formula & space group & case & observed & method & remark & result \\
\hline
Si on Hf's site in a stack of amorphous HfO₂ between TiN(001) electrodes with 5.2 more O per nm² & - & 3.1 Å from the electrode's outer plane at interface 1, in the amorphous HfO2, at a site bonded to 1 N + 7 O, 8.6×10¹³ per cm² & - & DFT-r2SCAN & one site in one model; the defect moves or rebonds away from this site; not checked against measurements & defect formation energy (DFE) at the electrode EF for Si and Hf(hcp) reservoirs 3.12 eV \\
single Cu adatom on the Cu_0.75Pt_0.25 surface alloy on Cu(111) (alloyed in the top layer only) & - & - & - & RPBE & the same calculation in r2SCAN+rVV10 missed its lab check on metal adatoms; the added element's arrangement is assumed & adsorption energy referenced to the isolated gas-phase atom (negative if bound) -2.290 eV \\
WSi2 & I4/mmm & (213) surface, axes: 3.2 × 3.2 × 7.9 Å & WSi2 (I4/mmm): work function = 4.7 eV (approximate mid-value of reported values) & rev-vdW-DF2 & not checked against measurements & work function Φ 4.53 eV \\
monoclinic ZnGaInO₄ & P2/m & Li–Sn defect pair (Li_Zn–Sn_In), ordered cation distribution, stable (not metastable) configuration for each charge state & - & HSEsol & not checked against measurements & V_rel (q = 0) -4.0 Å³; slope of the defect formation energy versus biaxial strain in the (001) plane (tensile positive) for charge state 0 52 meV/%; dE_f/dε (uniaxial stress ∥ [100], tensile ε > 0, q = 0) 13 meV/% \\
bare Si(001)-2×1 surface & - & reaction AsH3(g) → AsH2* + H* (dissociative adsorption; AsH2 goes to the Si atom and H to the P atom) at the two atoms of one dimer (bare Si and bare P), surface cell area 2.36 nm² & - & r2SCAN+rVV10 & - & d(As–Si) at the TS (bond formed) 2.41 Å; d(H–P) at the TS (bond formed) 1.99 Å; d(As–H) at the TS (bond cleaved) 1.66 Å; lower bound on ν‡ (imaginary mode, absolute value) 916 1/cm \\
a-Ta₂O₅ with a surface OH coverage of 4.7 per nm² & - & bis(dimethylamino)dimethylsilane adsorbed, 1.27 nm² surface unit cell & - & r2SCAN+rVV10 & one patch of a glass that a learned potential made; the slab has a lower form & minimum N(molecule)–H(surface) distance 1.47 Å; adsorption-induced elongation of the molecule's longest-stretched Si-N bond 4 %; net QTAIM (Bader) charge of the adsorbed species 0.20 e \\
otherwise clean Si(001)-(2×1) with rebonded SB step edges & - & reaction H* + H* → H2(g) (recombinative desorption) at the two atoms of the upper terrace's last dimer (Ge-H and Ge-H), surface cell area 4.73 nm² & - & HSE06-D3(BJ)//r2SCAN+rVV10 & r2SCAN+rVV10 missed its lab check on barriers; the steps were kept buckled, though a level form with spins is lower in some methods & energy barrier 1.96 eV \\
wurtzite-structure ZnO containing 8.33 at.% sodium and 8.33 at.% indium relative to total cations & - & fully relaxed, single Zn₄₀Na₄In₄O₄₈ SQS & - & DFT-HSE06 & the same calculation in r2SCAN+rVV10 missed its lab check & ε∞ perpendicular to c 3.70; εzz^∞ (z ∥ c) 3.75 \\
gas-phase dissociation Ni(CO)2(SMe2)⁺ → Ni(CO)(SMe2) + CO⁺ & - & - & - & ωB97M-V//ωB97X-D3(BJ) & not checked against measurements; the double hybrid and the other functionals disagree & energy change on dissociation at 0 K 8.97 eV \\
a-HfO₂ with a surface OH coverage of 6.7 per nm² & - & reaction [C4H4N]* + HfCl4 → Cl* + [C4H4N]HfCl3 at a full inhibitor layer of pyrrole (bound by pyrrole + OH* → C4H4N* + H2O; 3.3 per nm²), 10 Pa gas pressure, 1.19 nm² cell & - & transition-state theory on optB88-vdW//r2SCAN+rVV10 & not checked against measurements; from a constrained structure, not a true saddle; in the adsorbed product the ligand only bridges to the surface; one patch of a glass that a learned potential made; other bonds change too; the products lie above the transition state; with estimated vibrations & log10 of the site-normalized net reaction rate in s⁻¹ at 150 °C, with competing channels neglected 3.8; log10 of the site-normalized net reaction rate in s⁻¹ at 250 °C, with competing channels neglected 3.0; log10 of the site-normalized net reaction rate in s⁻¹ at 350 °C, with competing channels neglected 2.4 \\
gas-phase dissociative electron attachment e⁻ + LaCl2(NEtMe) → LaCl(NEtMe)⁻ + Cl & - & - & - & B2GP-PLYP-D3(BJ)//ωB97X-D3(BJ) & not checked against measurements & thermodynamic threshold (T = 0 K) 4.53 eV \\
CCC adsorbed on the Rh(211) surface & - & - & - & r2SCAN+rVV10//rev-vdW-DF2 & the same calculation in rev-vdW-DF2 missed its lab check; the slab's lower magnetic state isn't used & reaction energy of formation from gaseous CH₄ and gaseous H₂ 4.65 eV \\
CH₂C* on Al-terminated Al₃Ti(110) & - & - & - & r2SCAN+rVV10//rev-vdW-DF2 & the same calculation in rev-vdW-DF2 missed its lab check & reaction energy of formation from gaseous CH₄ and gaseous H₂ 2.61 eV \\
the reaction CHCHO* → HCO* + CH* on Ni(111) & - & - & - & r2SCAN+rVV10//rev-vdW-DF2 & the same calculation in rev-vdW-DF2 missed its lab check & forward barrier Ea,fwd, referenced to the adsorbed reactant 0.91 eV \\
oxygen vacancy with incorporated sulfur near the interface between amorphous Al₂O₃ and the amorphous InGaZn₄O₇ beneath it & - & 0.2 Å deep in a-Al₂O₃, measured from interface 1 & - & HISS & one site in one model; includes a wider rearrangement of the stack; the same calculation in HSE06 missed its lab check & (+4/+2) charge transition level above the VBM of amorphous InGaZn₄O₇ 1.64 eV \\
gaseous TaF2Cl2⁺ & - & singlet, cation of: dichlorodifluorotantalum & - & ωB97X-D3(BJ) & - & vibrational zero-point energy 0.207 eV; lowest harmonic vibrational frequency 127 1/cm; highest ν_harm 782 1/cm \\
gaseous MoCl4 & - & name: molybdenum tetrachloride & - & ωB97X-D3(BJ) & - & Hirshfeld charge on Mo 0.61 e; Hirshfeld charge q(Cl) per atom -0.15 e; Hirshfeld atomic spin population of molybdenum 1.53; Hirshfeld Nα − Nβ for each Cl atom 0.12 \\
AlN(0001), with NH2 on three in four of the top Al atoms and NH3 on the rest & - & reaction Mo(cht)(CO)3 → Mo(cht)(CO)2* + CO (Mo(cht)(CO)3 = tricarbonyl(cycloheptatriene)molybdenum), 1.00 nm² cell, gas at 10 Pa & - & transition-state theory on HSE06-D3(BJ)//r2SCAN+rVV10 & not checked against measurements; the polar slab has an unscreened field & Arrhenius activation energy for product desorption into the gas phase at 250 °C 0.13 eV; log10 k_des (k_des in s⁻¹) for the gaseous product at 250 °C 12.4 \\
Al-doped HfO₂/SiO₂/Si(001) & - & Si dangling bond (backed by three Si) (charge -1; 0.3 Å into the Si from the Si/SiO2 interface at the channel's upper face; nearest its centre are Si at 0.0 Å, Si at 2.4 Å and Si at 2.4 Å) in a stack & - & PBEsol on HSE06 geometries & atoms' shifts narrowly missed their lab check; one small model of the interface & change in initial-state Si 2p binding energy caused by the defect at one atom 0.0 Å from its centre -0.92 eV; initial-state ΔBE(Si 2p) due to the defect (single atom, lower ΔBE of 2 site types 2.4 Å from defect center) -0.49 eV; defect-induced Si 2p XPS binding energy shift in the initial-state approximation, averaged over the 2 atoms forming the higher-valued of 2 sets located 2.4 Å from the center of the defect -0.41 eV; change in initial-state O 1s binding energy caused by the defect at one atom 3.3 Å from its centre -0.41 eV; change in initial-state O 1s binding energy caused by the defect at one atom 3.5 Å from its centre -0.19 eV; change in initial-state O 1s binding energy caused by the defect at one atom 3.6 Å from its centre -0.20 eV \\
asymmetric 46.4° grain boundary (12 -11 5)/(16 -3 -5) (Σ29) in CsCl-type NiAl & - & - & - & DFT-r2SCAN & not checked against measurements & GB energy 1.27 J/m^2 \\
amorphous Ga-Zn mixed oxide with a molar Ga-to-Zn ratio of 5:1 & - & Ga atom (bonded to 5 O at 1.87 to 1.97 Å), non-defective cell, melt-quench realization 1 & - & r2SCAN with semicore states & such values missed their lab check; a learned potential made the glass & ⁷¹Ga quadrupolar coupling constant C_Q -7.5 MHz \\
interfacial Si dangling bond (O₂Si back-bonds) at the Si(110)/SiO₂ interface & - & 1.4 Å into the amorphous SiO2 from interface 1, total charge 0, reaction: Si-H + HF → Si-F + H2 & - & HISS & one path at one site in one model; not checked against measurements & forward energy barrier 1.66 eV \\
amorphous InGaZnO_x (In/Ga/Zn molar ratio 4/2/3) & - & O atom (bonded to 1 In, 1 Ga and 1 Zn at 1.79 to 2.03 Å), non-defective cell, melt-quench realization 4 & - & HSE06 on r2SCAN geometries & such values missed their lab check; a learned potential made the glass & ¹⁷O QCC (C_Q) 3.81 MHz \\
short-circuited metal-insulator-metal stack of Mo(110), monoclinic P21/c HfO₂(001) and Mo(110) & - & 8 cation planes thick, clamped to the polar phase's lattice, twofold axis a along the polar phase's long axis, bcc Mo strained to fit the film, abrupt single-domain model & - & r2SCAN+rVV10 & the same calculation in HSE06 missed its lab check & conduction band offset from the electrode Fermi level, mean of both interfaces 1.34 eV; two-interface average hole barrier Φh 3.28 eV \\
bare α-Al2O3(0001) & - & F atom (in C2F3O2; bonded to C; one of 2 alike) of reacted CF3COOH (split into C2F3O2 (on Al) and H (on O)), coverage 0.73 per nm² & - & r2SCAN on r2SCAN+rVV10 geometries & other products may be lower & ground-state QTAIM charge of F -0.66 e; Bader atomic charge q(F) in the core-hole final state, hole charge counted 0.07 e; screening electrons gained by the adsorbate with the core hole (Bader count, which overstates charge transfer) 0.09 \\
amorphous In-Ga-Zn oxide (In:Ga:Zn = 2:2:1) & - & Ga atom (bonded to 4 O; 3.25 Å from the defect) at interstitial H (charge -1; as a hydroxyl; nearest metals Ga at 2.3 Å, In at 2.4 Å, In at 2.4 Å, Zn at 2.5 Å and Ga at 2.5 Å) & - & DFT-r2SCAN & not checked against measurements; a learned potential made the glass; it may ionize in a larger cell; metals trap two of the electrons, and in HSE06 such forms are almost never as stable as charge +1; without the cell's charged background, about 0.2 eV higher per unit of positive charge; with the core hole its sign may differ & initial-state Ga 1s binding energy relative to the average for gallium in the defect-free film -0.08 eV; initial-state Ga 1s core-level binding energy shift relative to the same atom in the defect-free structure 0.12 eV \\
parallel-stacked bilayer ZrSe₂ (AbC AbC) & - & atomic planes listed from the bottom, A/B/C for anions and a/b/c for cations & - & r2SCAN+rVV10 & not checked against measurements & energy of the valence band top at the Gamma point measured from the vacuum level above -5.972 eV; proportion of the valence-band-edge state localised in layer 1 from the bottom 50 %; proportion of the valence-band-edge state localised in layer 2 from the bottom 50 %; conduction band minimum at M relative to the top vacuum level -5.214 eV; projected weight of the lowest-energy conduction band state on layer 1 from the bottom 50 %; projected weight of the lowest-energy conduction band state on layer 2 from the bottom 50 % \\
Mo(110) with 3.6×10¹⁴ cm⁻² F adsorbed on the terrace & - & etch step *MoF + *F → MoF2(g) (the Mo is an adatom, and takes F from the terrace), surface unit cell of 1.12 nm² & - & r2SCAN+rVV10 & - & Bader charge of the reacting F atom at the transition state -0.76 e \\
the gas-phase reaction [ZrPh4]2 → 2 ZrPh4 & - & - & - & r2SCAN-D4//PBE0-D3(BJ) & not checked against measurements & heat of dissociation at 298 K 72.6 kJ mol⁻¹ \\
acid dissociation equilibrium C₆H₅NO₂ ⇌ H⁺ + C₆H₄NO₂⁻ in aqueous solution & - & ligand, in any protonation state: picolinate & - & ωB97M-V/SMD//B3LYP-D4 with 12 explicit outer waters plus a DLPNO-CCSD(T) correction found without them & the method's mean absolute error on like measurements is 1.0 log units & negative base-10 logarithm of the acid dissociation constant at 25 °C 5.2 \\
two-atom system of uncharged Pt and Au in free space & - & lowest-lying state found, taken as positive with the positive pole at Au & - & scalar-relativistic r2SCAN & - & dipole moment at a separation of 1 Å 0.05 D; dipole moment at a separation of 1.1 Å -0.70 D; dipole moment at a separation of 1.2 Å -0.39 D; dipole moment at a separation of 1.3 Å -0.77 D; dipole moment at a separation of 1.4 Å -0.33 D; dipole moment at a separation of 1.5 Å 0.04 D \\
Ti substituting for W in amorphous W₄N & - & site average & - & RPBE on r2SCAN geometries & not checked against measurements; a learned potential made the glass; sites were chosen for an easy hop of the host's atom & defect-pair binding energy with a neighbouring V_W (positive: attractive, negative: repulsive) 0.17 eV \\